Computed values

## GaN, Fe_Ga–Mg_Ga pair, charge 0, spin 2, about Cs symmetry, nucleus: Ga with 4 N at 1.94 to 1.96 Å, 3.21 Å from the atom with the most spin, mean of 2 alike
PBEsol on HSE06 geometries results
⁶⁹Ga quadrupolar coupling constant CQ: 8.08 MHz
net unpaired spin inside the atomic Voronoi polyhedron: 0.016 electrons